First-principles data

Task: estimate the r²SCAN+SOC result for ThAsTe (space group P4/nmm).
Answer: volume 27.7 Å³ per atom

Task: estimate the WC result for the (110) surface of RhAl3 (space group P4/mmm) (6.0 Å film).
Answer: work function 4.36 eV

Q: What does PET-OMat-S (machine-learned potential) give for a (110)-oriented surface of L10 GaMn (d_slab = 7.7 Å)?
A: The surface energy is 1.29 J/m².

Q: What does HSE06@PBE give for a two-dimensional (2D) nanosheet of monoclinic Hf3S5Se (space group Cm, no. 8) (1 monolayer)?
A: The ionization potential is 6.56 eV.